DFT results

According to optPBE-vdW, BaHOCl (No. 186) has a cell volume per atom of 22.3 A^3/atom.

At the HISS level, VCoSiGe (P21/m) (2 + 2 superlattice) shows a cell volume per atom of 12.5 A^3/atom.